Task: estimate the LDA result for the (010) facet of La₂AgSi [P2₁/m] (8.8 Å thick film).
Answer: N(E) within ~0.2 eV of E_F 1.089 states/eV per atom

Q: What does HSE06 give for neutral Heᵢ in RuCoPbO₆ [P312] (relative to the pure elements, supercell of 27 atoms) (remark: doubtful: it includes the strain energy of another functional's geometry)?
A: The E_form is 1.00 eV.